ZrW₃N₄ (Pm3̄m, cubic) by PBEsol+DMFT at 600 K -> magnetic-ion character at the poorer band edge in DMFT, set to 0 if gapless or if a wide band determines the gap 0.00 %
ScNbSi (P4/nmm, tetragonal) by r2SCAN meta-GGA (remark: the magnetic order is undecided) -> maximum atomic magnetic moment μ_max 0.25 μ_B, magnetization 0.12 T, absolute spin polarisation at the Fermi level 16 %, magnetic energy difference ΔE = E_other − EFM (lowest-energy other order) 3 meV per magnetic atom
Ba₂GeAs₂ (P2₁/c, monoclinic) by r2SCAN meta-GGA -> mean atomic volume 31.8 Å³/atom
Li₂BeSiO₄ (Pc, monoclinic) by r2SCAN+rVV10 -> crystallographic density Dx 2.74 g/cc, signed distance to the hull of all other phases (positive above) -37 meV atom⁻¹, cohesive energy of the solid 5.79 eV atom⁻¹ [lab value: density 2.688 g/cm³ (liberite)]
monoclinic Ga₂O₃ by GW (G₀W₀@HSE06) -> calculated energy gap 5.41 eV [lab value: band gap 4.7 eV (approximate value)]
Al₂SnCl₈ (C2/c, monoclinic) by r2SCAN+rVV10 -> modulus of rigidity 5 GPa, Young's modulus (Y) 14 GPa
NaSrP (P6̄2m, hexagonal), (202̄1) surface by r2SCAN meta-GGA -> surface formation energy 0.75 J/m^2
Al9Si2O16(BO3) (Cm) by r2SCAN meta-GGA -> B0 173 GPa
YS2 (C2/m) by r2SCAN meta-GGA -> modulus of rigidity 32.9 GPa, Young's modulus (Y) 86 GPa
BaS₂ (C2/c, monoclinic) by diffusion Monte Carlo on cohesion (with LDA's fixed nodes, against r2SCAN) -> DMC correction to E_coh -0.02 eV atom⁻¹
Ag₂CuSbS₄ (I4̄, tetragonal) by r2SCAN meta-GGA -> formation energy -0.22 eV atom⁻¹
VO(SeO₃) (P2₁/c, monoclinic) by r2SCAN+U (remark: the magnetic order is undecided) -> maximum atomic magnetic moment μ_max 0.72 μ_B, magnetization 0.15 T, magnetic energy difference ΔE = E_other − EFM (lowest-energy other order) -1 meV per magnetic atom
cooperite (PtS), (101) surface by r2SCAN meta-GGA -> surface formation energy 0.93 J/m^2
Pt₅SiSb (P4/mmm, tetragonal) by r2SCAN meta-GGA -> crystallographic density Dx 16.55 g/cc, signed distance to the hull of all other phases (positive above) 58 meV atom⁻¹, cohesive energy of the solid 5.53 eV atom⁻¹, DOS at EF 0.43 per eV per atom
AgMg2InTe4 (I-4) by r2SCAN+rVV10 -> calculated energy gap 1.50 eV
TiMnSn4 (P6222) by PBEsol+DMFT at 600 K with a fixed double counting -> magnetic-ion character at the poorer band edge in DMFT, set to 0 if gapless or if a wide band determines the gap 0.00 %, average long-lived magnetic moment of the Mn atoms from DMFT 2.97 μ_B